Calculated properties

[r2SCAN+rVV10] Li₂MgSe₂ [P3m1]: ρ_calc = 3.23 g cm⁻³, decomposition energy (negative if stable) = 45 meV per atom, crystal binding energy relative to isolated atoms = 3.49 eV per atom
[DFT (r2SCAN)] V₅Si₃B [P6₃/mcm]: ρ_calc = 5.43 g cm⁻³, decomposition energy (negative if stable) = 1 meV per atom, crystal binding energy relative to isolated atoms = 5.52 eV per atom, density of states at the Fermi level = 0.56 per eV per atom
[DFT (r2SCAN)] AgGaSnSiP4 [I-4]: ρ_calc = 4.36 g cm⁻³, decomposition energy (negative if stable) = 25 meV per atom, crystal binding energy relative to isolated atoms = 3.61 eV per atom
[r2SCAN+rVV10] hexagonal zinc indium sulfide [P3̄m1]: ρ_calc = 4.34 g cm⁻³, decomposition energy (negative if stable) = 83 meV per atom, crystal binding energy relative to isolated atoms = 3.51 eV per atom; vs experimental value: ZnIn2S4 ((III)a layered polytype, R3m): density 4.38 g/cm³
[DFT (r2SCAN)] silicon carbide [P6cc]: ρ_calc = 2.61 g cm⁻³, decomposition energy (negative if stable) = 272 meV per atom, crystal binding energy relative to isolated atoms = 6.17 eV per atom; vs experimental value: SiC (phase not stated): density 3.21 g/cm³ (platelets); SiC (β (cubic), F-43m): cohesive energy 6.34 eV per atom
[DFT (r2SCAN)] antifluorite lithium sulfide: ρ_calc = 1.66 g cm⁻³, decomposition energy (negative if stable) = -790 meV per atom, crystal binding energy relative to isolated atoms = 3.54 eV per atom; vs experimental value: density 1.64 g/cm³, cohesive energy 3.59 eV per atom (heats of formation)
[r2SCAN+rVV10] MoTeCl₂O₂F₄ [Cm]: ρ_calc = 3.76 g cm⁻³, crystal binding energy relative to isolated atoms = 3.98 eV per atom
[r2SCAN+U] infinite-layer SrFeO₂: ρ_calc = 5.25 g cm⁻³, decomposition energy (negative if stable) = 26 meV per atom
[DFT (r2SCAN)] CsRbPbSi [I41/a]: ρ_calc = 4.58 g cm⁻³, decomposition energy (negative if stable) = 13 meV per atom, crystal binding energy relative to isolated atoms = 2.48 eV per atom
[DFT (r2SCAN)] Ca6FeN5 [C2]: ρ_calc = 3.06 g cm⁻³, decomposition energy (negative if stable) = 182 meV per atom, crystal binding energy relative to isolated atoms = 4.20 eV per atom
[DFT (r2SCAN)] Mg₁₃Se₇S₆ [P6₃]: ρ_calc = 2.76 g cm⁻³, decomposition energy (negative if stable) = 15 meV per atom, crystal binding energy relative to isolated atoms = 3.77 eV per atom
[r2SCAN+rVV10] InAsSe₃ [Cm]: ρ_calc = 5.66 g cm⁻³, crystal binding energy relative to isolated atoms = 3.15 eV per atom
[DFT (r2SCAN)] Zr₃Ta₂Ge₃ [P6₃/mcm]: ρ_calc = 9.60 g cm⁻³, decomposition energy (negative if stable) = 34 meV per atom, crystal binding energy relative to isolated atoms = 6.30 eV per atom, density of states at the Fermi level = 0.54 per eV per atom
[DFT (r2SCAN)] Zr3BeB5 [Amm2]: ρ_calc = 5.79 g cm⁻³, decomposition energy (negative if stable) = 14 meV per atom, crystal binding energy relative to isolated atoms = 6.69 eV per atom, density of states at the Fermi level = 0.19 per eV per atom
[DFT (PBEsol)] Ti₄Ir₃ [C2/m]: ρ_calc = 12.34 g cm⁻³, decomposition energy (negative if stable) = 33 meV per atom, density of states at the Fermi level = 0.83 per eV per atom
[DFT (r2SCAN)] Sc3TiCo4 [Im-3m]: ρ_calc = 5.83 g cm⁻³, decomposition energy (negative if stable) = 19 meV per atom, crystal binding energy relative to isolated atoms = 4.78 eV per atom, density of states at the Fermi level = 0.36 per eV per atom
[r2SCAN+rVV10] Mo₂AsTe₄ [R3̄m]: ρ_calc = 7.19 g cm⁻³, decomposition energy (negative if stable) = 2 meV per atom, crystal binding energy relative to isolated atoms = 3.84 eV per atom
[DFT (r2SCAN)] KBa₃O₂ [Pmmn]: ρ_calc = 2.83 g cm⁻³, decomposition energy (negative if stable) = 67 meV per atom, crystal binding energy relative to isolated atoms = 3.89 eV per atom, density of states at the Fermi level = 0.53 per eV per atom
[DFT (r2SCAN)] Na₄RuSi [P4/nmm]: ρ_calc = 2.12 g cm⁻³, decomposition energy (negative if stable) = 62 meV per atom, crystal binding energy relative to isolated atoms = 2.70 eV per atom, density of states at the Fermi level = 0.45 per eV per atom
[DFT (r2SCAN)] AgCd₃Ga₅AlN₆ [P3m1]: ρ_calc = 6.91 g cm⁻³, crystal binding energy relative to isolated atoms = 3.81 eV per atom, density of states at the Fermi level = 0.086 per eV per atom
[r2SCAN+U] K₄ZnMnV₄O₁₄ [P4₂/m]: ρ_calc = 2.91 g cm⁻³, decomposition energy (negative if stable) = 1 meV per atom
[DFT (r2SCAN)] TaVC [P3m1]: ρ_calc = 10.92 g cm⁻³, decomposition energy (negative if stable) = 58 meV per atom, crystal binding energy relative to isolated atoms = 7.32 eV per atom, density of states at the Fermi level = 0.30 per eV per atom
[DFT (r2SCAN)] Sr₃FeVReO₉ [P3m1]: ρ_calc = 6.50 g cm⁻³, decomposition energy (negative if stable) = 38 meV per atom, crystal binding energy relative to isolated atoms = 5.81 eV per atom, density of states at the Fermi level = 0.14 per eV per atom
[DFT (r2SCAN)] La2BiO2 [I4/mmm]: ρ_calc = 7.29 g cm⁻³, decomposition energy (negative if stable) = -102 meV per atom, crystal binding energy relative to isolated atoms = 6.09 eV per atom, density of states at the Fermi level = 0.15 per eV per atom
[DFT (PBEsol)] In₄SeS₄ [I4/m]: ρ_calc = 5.46 g cm⁻³, decomposition energy (negative if stable) = 49 meV per atom, density of states at the Fermi level = 0.21 per eV per atom
[r2SCAN+rVV10] Ag₇Cd₃Ga₉Te₂₀ [R3]: ρ_calc = 6.18 g cm⁻³, crystal binding energy relative to isolated atoms = 2.96 eV per atom
[DFT (r2SCAN)] LaGaO [Cmcm]: ρ_calc = 5.78 g cm⁻³, decomposition energy (negative if stable) = 79 meV per atom, crystal binding energy relative to isolated atoms = 5.47 eV per atom, density of states at the Fermi level = 0.23 per eV per atom
[DFT (r2SCAN)] YCrS₃ [Pnma]: ρ_calc = 4.13 g cm⁻³, decomposition energy (negative if stable) = 20 meV per atom, crystal binding energy relative to isolated atoms = 4.99 eV per atom
[r2SCAN+D4] Bi₂GeS₄ [R3̄m]: ρ_calc = 5.96 g cm⁻³, decomposition energy (negative if stable) = 70 meV per atom
[r2SCAN+rVV10] CaNiGa₂ [Cmcm]: ρ_calc = 5.59 g cm⁻³, decomposition energy (negative if stable) = 5 meV per atom, crystal binding energy relative to isolated atoms = 3.83 eV per atom, density of states at the Fermi level = 0.44 per eV per atom
[DFT (r2SCAN)] Gd5Y3O12 [I212121]: ρ_calc = 6.69 g cm⁻³, decomposition energy (negative if stable) = 0 meV per atom, crystal binding energy relative to isolated atoms = 7.11 eV per atom
[DFT (r2SCAN)] Sc₂BeBSe [P6̄m2]: ρ_calc = 4.16 g cm⁻³, decomposition energy (negative if stable) = 69 meV per atom, crystal binding energy relative to isolated atoms = 5.13 eV per atom, density of states at the Fermi level = 0.51 per eV per atom